α-cristobalite SiO2(101) with 4.9 single silanols per nm², band of the bend of OH bonded to Si (mixed with the Si-O stretch of OH bonded to Si; motion of the slab's own bonds; 3 modes per cell) at the reacting site before the step O-HfBr3* + H2O → O-HfBr2(OH)* + HBr (earlier: HfBr4 binds at O-H and loses Br as HBr), 1.6 nm² cell
functional: r2SCAN+rVV10
remark: not checked against measurements; less sure, as it couples to atoms that were held
integrated IR absorption intensity per cell, polarised along the surface normal: 200 km/mol